[DFT-PBEsol] SnSi5C6 (P3m1), neutral Si vacancy (site 2 of 5), 48-atom cell (remark: doubtful: the cell isn't fully relaxed): cell spin magnetic moment = 0.013 Bohr magnetons, maximum atom-resolved spin moment = 0.004 Bohr magnetons